## ZrTi6Ge4 in No. 12, Al_Ge (10-fold site), 1 in 12
DFT-PBEsol results
density of electronic states g(E) within roughly 0.4 eV on either side of the Fermi level: 0.963 states/eV per atom